First-principles data

r²SCAN predicts that ZnGa2GeAs4 [I-42m] (temperature: 300) has a c-axis κ_lat at 300 K from first-principles Boltzmann transport (r²SCAN) of 25.28 W/(m K) and a relative increase in r²SCAN κ_lat at T = 300 K on removing phonon-isotope scattering of 2.7 %.